Task: estimate the HSE06 result for NbTiMo2Si4 (Pm).
Answer: DOS within ~0.2 eV of E$_F$ 0.356 states/eV per atom

Task: estimate the MVS result for CsNaCrCl$_6$ (No. 149).
Answer: DOS within ~0.2 eV of E$_F$ 0.873 states/eV per atom, degree of spin polarisation around E$_F$ 96.96 % and maximum site-projected spin moment 2.467 μ_B